hexagonal ScHCl₂ [P6₃/mmc]
functional: r2SCAN+rVV10
valence-band separation Ev1 − Ev2: 0.37 eV

RaGa2GeS6 [P1]
functional: r2SCAN meta-GGA
valence-band separation Ev1 − Ev2: 0.11 eV

orthorhombic AlNaCs₂As₂ [Ibam]
functional: r2SCAN+rVV10
valence-band separation Ev1 − Ev2: 0.15 eV

C8H12Br2Se [C2/c]
functional: r2SCAN+rVV10
valence-band separation Ev1 − Ev2: 0.50 eV

monoclinic C₁₂H₁₀Na₂O₆P₂ [C2/c]
functional: r2SCAN+rVV10
valence-band separation Ev1 − Ev2: 0.00 eV

monoclinic NaIBr [C2/m]
functional: r2SCAN+rVV10
valence-band separation Ev1 − Ev2: 0.57 eV

monoclinic Ca₃SeO₆ [P2₁/c]
functional: r2SCAN meta-GGA
valence-band separation Ev1 − Ev2: 0.00 eV

orthorhombic Nb₄Cs₂O₁₁ [Imma]
functional: r2SCAN meta-GGA
valence-band separation Ev1 − Ev2: 0.00 eV